Simulation summary

Compound, System, Functional, Remark, Adsorbate binding energy Eb (more negative = stronger binding) [eV]
"EtSH adsorbed on hydroxylated wurtzite ZnO(10-10), with 3.0 terminal OH, 3.0 bridging OH and 3.0 H2O per nm²", associative (non-dissociative) adsorption at 0.75 nm⁻², rev-vdW-DF2//r²SCAN+rVV10, "not checked against measurements; at best metastable, as a reacted form is lower in r2SCAN+rVV10", -0.42
AlCl3 adsorbed on low-cristobalite SiO2(101) with a surface Cl density of 4.9 nm⁻², associative (non-dissociative) adsorption at 0.61 nm⁻², HSE06-D3//r²SCAN+rVV10, "not checked against measurements; counts from the monomer, though the vapour can be largely dimers", -0.69
MoOCl4 on unpassivated TiN(100), associative (non-dissociative) adsorption at 0.86 nm⁻², r²SCAN+rVV10, "this method missed its lab check; partly dissociated, with a bond stretched by over 18%", -6.11
"aniline adsorbed on Si(100)-(2×1), with one F on each dimer atom", associative (non-dissociative) adsorption at 0.85 nm⁻², ωB97M-V//r²SCAN+rVV10, not checked against measurements, -0.57